First-principles data

InGaZnO4 in a low-density amorphous state at 5.53 g/cm³, O atom (bonded to 1 Ga and 3 Zn at 1.93 to 2.36 Å), defect-free quenched configuration #5 | HSE06 on r2SCAN geometries (remark: such values missed their lab check; a learned potential made the glass) | oxygen-17 quadrupolar coupling C_Q: 3.75 MHz